First-principles data

With DFT (LDA), we obtain for Mg₂BeHgZn₂Te₃S₃ (space group P1, no. 1) (remark: doubtful: it includes the strain energy of another functional's geometry) an energy of mixing from Mg2BeHgZn2Te6 and Mg2BeHgZn2S6 in the C2 structure of 36.20 meV/atom.
Calculations on Mg₂BeHgZn₂TeS₅ (space group P1, no. 1) with hybrid DFT (HSE06) (remark: doubtful: it includes the strain energy of another functional's geometry) yield an energy of mixing from Mg2BeHgZn2Te6 and Mg2BeHgZn2S6 in the C2 structure of 12.22 meV/atom.